Sc₃Si₅/gallium phosphide (001); r²SCAN; interface energy: 0.101 J/m²
titanium digermanide/cadmium sulfide (0001); r²SCAN; interface energy: 0.234 J/m²
Sb on CdTe(001); r²SCAN; interface energy: 0.592 J/m²
ZrC on AlGaAs2(110); r²SCAN; interface energy: 0.516 J/m²
palladium/gallium arsenide (001); r²SCAN; interface energy: -1.18 J/m²
yttrium/germanium (001); r²SCAN; interface energy: -3.29 J/m²
tantalum/gallium antimonide (001); r²SCAN; interface energy: 0.758 J/m²
lead/gallium arsenide (001); r²SCAN; interface energy: 0.590 J/m²
NiSi on AlP(001); r²SCAN; interface energy: 1.46 J/m²
dinickel silicide/InGaP₂ (001); r²SCAN; interface energy: 1.24 J/m²
barium monogermanide/germanium (110); r²SCAN; interface energy: 0.370 J/m²
Cr3Si on InGaP2(110); r²SCAN; interface energy: 1.67 J/m²